First-principles data

- Sc(HSO4)(H2O)6²⁺ (aq), capped octahedral, singlet, ligand bound by 1 sulfuryl O, protonated at sulfuryl O; ligand, in any protonation state: sulfate: B3LYP-D4/C-PCM with no outer waters Sc–O(sulfuryl) bond length 2.099 Å, shortest Sc–OH2 bond length 2.167 Å, longest Sc–OH2 bond length 2.282 Å